First-principles data

compound; space group; theory; remark; assured m*_DOS,e (HSE06) [m₀]; minimum vertical separation between the two lowest conduction bands near the CBM (HSE06, up to 5 eV) [eV]
SmAgO2; R-3m, No. 166; HSE06; without spin-orbit coupling; 0.63; 2.94